Calculated properties

According to DD-r2SCAN, Co on Sn's site in rutile SnO2 (P42/mnm) (net spin 2 μB at charge +1 and 1 μB at charge 0) (remark: the spin is unsure; such barriers missed their lab check, and real ones can be far lower) has a classical capture barrier from the configuration-coordinate curves (hole capture at charge 0) of 0.00 eV and a Marcus capture barrier (hole capture at charge 0) of 0.00 eV.